DFT results

## monoclinic Y2AlSnGe2 [C2/m, monoclinic], (100)-oriented surface, 20.8 Å slab
AM05 results
work function φ: 2.52 eV

## aluminum antimonide, (110) thin film, ca. 13 Å thick, outermost antimony exchanged for nitrogen
HSE results
remark: doubtful: the step to a band edge, which was taken from another method's bands, may not hold here
work function φ: 5.02 eV